| Compound | Symmetry | System | Functional | Result |
|---|---|---|---|---|
| KAgO2 | C2/c | biaxially strained by +1.5% in the (001) plane | AM05 | strain energy E_s 1.265 meV/atom; average in-plane stress (tensile positive) 0.647 GPa |
| Ga5AlN4P2 | P3m1 | - | SCAN | calculated E_g 0.00 eV |